Simulation summary

[HSE06 hybrid DFT] Li8NbO6 (No. 148), substitutional N impurity at the O site, 8.33% N doping (remark: doubtful: the cells may differ in a second way, such as a distortion that only some of them made, so their differences needn't come from the stated change): N(E) within ~0.4 eV of EF = 0.090 states/eV per atom
[DFT (PBEsol)] Rb4SSe (No. 123) (remark: without LO-TO splitting): top zone-centre optical mode = 157 cm^-1
[r2SCAN meta-GGA] TiV3 (No. 63), (110) slab, 9.9 Å slab: E_surf = 2.35 J m-2
[DFT-LDA] Ti2ZnN MAX phase, substitutional Si impurity at the Zn site, 12.5% Si doping: N(E) within ~0.4 eV of EF = 0.508 states/eV per atom
[r²SCAN+D3(BJ)] TaCl3Br (Immm), Se substituting for Br, 1 in 8: total magnetization of the cell = 1 Bohr magnetons, maximum local spin moment = 0.291 Bohr magnetons
[rev-vdW-DF2] In3Se4 (No. 166), substitutional Na impurity at the In site (6-fold site), 1 out of 12 (remark: doubtful: it includes the strain energy of another functional's geometry): ΔE_sub = -1.01 eV
[DFT (PBEsol)] MgTiNi (No. 129), (100) slab, 6.0 Å slab: WF = 3.75 eV
[r²SCAN+SOC] WAl (No. 129), (101) slab, 11.3 Å slab: E_surf = 2.96 J m-2
[HSE06+BSE] LaGaO3 (No. 74): refractive index at λ = 589 nm from the Bethe–Salpeter equation = 2.172
[r2SCAN meta-GGA] Ti6CuGa2 (P-62m), Hf substituting for Ti (12-fold site), 1 in 18: cell parameter a = 7.320 angstrom, c-axis lattice parameter = 3.153 angstrom, ⟨dNN⟩ (dopant site, 12-fold coordination) = 2.931 angstrom, relative variation of the volume per atom = 1.238 %
[DFT-LDA] Sr2CaNAs (No. 74), substitutional C impurity at the As site, 1 out of 6 (remark: doubtful: it includes the strain energy of another functional's geometry): ΔE_sub = 5.99 eV
[DFT (PBEsol)] Ti4ZnGeC2 (P-6m2), (11-20) surface, 7.6 Å film: N(E) within ~0.2 eV of EF = 0.637 states/eV per atom
[DFT (PBEsol)] Ca3Ga4Al2 (No. 12), (010) slab, 8.8 Å slab: E_surf = 1.07 J m-2
[mBEEF] HgZn2S2Te (No. 156), substitutional P impurity at the Te site (next to 4 Zn), 1 out of 8 (remark: doubtful): total magnetization of the cell = 0.111 Bohr magnetons, maximum local spin moment = 0.018 Bohr magnetons
[DFT (PBEsol)] SrIr6SiAs3 (P-6m2), neutral Ir-on-As antisite, 33-atom cell, from the pure elements: formation energy = 2.28 eV
[HSE06 hybrid DFT] MnPt7 (No. 139), neutral O interstitial, supercell size: 32 atoms (remark: doubtful): total magnetization of the cell = 4.966 Bohr magnetons
[PET-OMat-S (machine-learned potential)] Fe2NiAs (No. 82) (remark: without LO-TO splitting): top zone-centre optical mode = 322 cm^-1
[r²SCAN+rVV10] YSc4AlN6 (No. 6), substitutional Hf impurity at the Sc site (site 4 of 4), 1 out of 16 (remark: doubtful: the cells may differ in a second way, such as a distortion that only some of them made, so their differences needn't come from the stated change): calculated maximum gap around the Fermi energy = 0.656 eV
[r²SCAN+rVV10] triclinic BiTaO4: E_f = -2.47 eV atom⁻¹
[r2SCAN meta-GGA] Sc2InF7 (No. 65): cell parameter a = 6.553 angstrom, b-axis lattice constant = 10.78 angstrom, c-axis lattice parameter = 4.071 angstrom, density ρ = 3.901 g cm⁻³, mean NN distance = 2.144 angstrom, average distance from Sc to its 7 nearest neighbors = 2.086 angstrom
[r2SCAN meta-GGA] V3Pd6Cu2Ag (No. 65): average distance from Cu to its 12 nearest neighbors = 2.737 angstrom
[PET-MAD-S 1.6 (machine-learned potential)] Zr3Ti3GeSi2 (No. 189): E_f = -0.81 eV atom⁻¹
[r²SCAN+SOC] Ti3Ru2Sn3 (No. 189): N(E) within ~0.4 eV of EF = 0.519 states/eV per atom
[r²SCAN+rVV10] IrPtSn4 (P4/mmm), (101) surface, 11.1 Å film: E_surf = 0.89 J m-2